Computed values

L12 TiZn3 (Pm-3m) by phonons alone in r2SCAN, at 300 K => r2SCAN electron mean free path at 300 K 5.2 nm
Li6Tl2Si (Cmmm) by DFT-r2SCAN => crystal density 4.60 g/cm3, cohesive energy Ec 2.22 eV/atom, electronic density of states at the Fermi level N(EF) 0.358 per eV per atom